DFT results

CGe3 in P-4m2, ε_[100] = +1%, uniaxial
functional: GFN1-xTB (tight binding)
density of states within about 0.2 eV of the Fermi level: 0.066 states/eV per atom
energy relative to the unstrained cell: 0.712 meV/atom
uniaxial stress, positive in tension: 1.234 GPa